Y4P2Cl3 (space group P-3m1, trigonal) / vdW-DF-cx / V/N: 23.3 Å3/atom
Sc2SiTe (space group I41/amd), temperature: 300, grain: 20 / HSE / fractional four-phonon scattering rate Γ_4/Γ_tot of heat-carrying phonons at 300 K from the HSE06 Boltzmann transport equation (BTE): 8.3 % / phonon mean free path at 50% cumulative lattice thermal conductivity at 300 K (BTE, HSE06): 40.3 nm
Ag3Cd (space group I4/mmm, tetragonal) / r2SCAN with the coupling to phonons / r2SCAN Sommerfeld coefficient: 3.01 mJ/(mol K²)
Cu3Mg2AsO6 (space group R-3c, rhombohedral) / HSE / theoretical smallest direct gap: 2.57 eV
DyTiSbO6 (space group P312, trigonal) / HSE (remark: 4f levels left out) / theoretical band gap: 4.71 eV
Pt3Te2 (space group R32, rhombohedral) / r²SCAN / shear modulus of elasticity: 38 GPa / Young's modulus: 102 GPa
Mn4Co3 (space group R-3, rhombohedral) / r2SCAN+DMFT at 600 K with a fixed double counting, paramagnetic, with an assumed rate for phonons / ρ_DMFT(600 K): 106.1 μΩ-cm / thermopower S (DMFT, PM phase, 600 K): 12 μV/K
YFeAl4 (space group P21/m, monoclinic) / r²SCAN / E_f: -0.34 eV atom⁻¹
HfMoN (space group P4/nmm, tetragonal) / r2SCAN+DMFT at 600 K with no U on the anions / conductivity spectral weight from 0 to 0.5 eV in DMFT, normalised to its band-theory value: 97 % / light transmittance τ_v (10 nm film, DMFT): 33 % / fraction of incident solar energy absorbed by the flat metal surface in DMFT: 49 % / α(633 nm) from DMFT: 45.5 per μm / reflectance at a wavelength of 633 nm from dynamical mean-field theory: 45 % / E_g from paramagnetic DMFT optics: 0.0 eV
PbLa2Te4 (space group C2/m), (40-1) surface / r2SCAN+rVV10 / surface energy per unit area: 0.37 J/m2
Ga5As3S3 (space group Cm, monoclinic), temperature: 300, grain: 20 / r2SCAN+rVV10 / c-axis lattice thermal conductivity at 300 K from the Boltzmann transport equation with r2SCAN: 13.78 W/(m·K)
ordered ZnTe0.25Se0.75 (space group R3m, rhombohedral) / HSEsol / ε_s: 9.3
SmScSe3 (space group Cmcm) / HSE (remark: 4f levels left out) / theoretical smallest direct gap: 1.40 eV / theoretical band-gap energy (incl. SOC): 0.78 eV
Ba2InTaO6 (barium indium tantalate) (space group Fm-3m, cubic) / r²SCAN / lattice thermal conductivity along the most conductive direction at 300 K (BTE, r2SCAN): 6.63 W/(m·K)
Ag2ZrTe3 (space group C2/m, monoclinic), start: r²SCAN / GW (G0W0@r2SCAN) / theoretical band gap: 0.92 eV
LiAgAl2Se4 (space group I-4, tetragonal) / HSE / theoretical smallest direct gap: 3.19 eV
KAsTe2 (space group C2, monoclinic) / r2SCAN+rVV10 / V/N: 35.4 Å3/atom
ordered Sr0.75Ca0.25Si2(01-12) (space group R32, rhombohedral) / r²SCAN / surface energy per unit area: 0.83 J/m2
Ti5TaN6 (space group C2/m) / r2SCAN+DMFT at 600 K with no U on the anions, paramagnetic, from the conductivity under 0.5 eV / ħω_p (DMFT, σ(ω) integrated from 0 to 0.5 eV): 7.65 eV
TlSbP2Se6 (space group P21, monoclinic) / HSE06, with r2SCAN's spin-orbit correction / theoretical bandgap of the photodiode absorber: 1.97 eV
Cd3In2S6 (space group R3, rhombohedral) / r2SCAN+rVV10 / E_f: -0.75 eV atom⁻¹
Mg3Te2Se (space group Cc, monoclinic) / r2SCAN with independent particles and HSE06's gap / V-number: 13.6 / spread of the absorption onset energy E_onset between polarisations: 0.12 eV / independent-particle electronic dielectric constant: 4.95 / photovoltaic efficiency limit for an absorber thickness of 500 nm: 2.3 % / linear absorption coefficient at a wavelength of 589 nm: 0.00 per μm
Sc2Mn3Al (space group C2) / r²SCAN / density: 4.42 g/cm³ / decomposition energy (negative if stable): 11 meV atom⁻¹ / energy of cohesion: 3.82 eV atom⁻¹ / DOS at the Fermi level: 0.97 per eV per atom
Bi2Se2S (space group Pnma, orthorhombic) / r2SCAN+rVV10 / bulk modulus: 36 GPa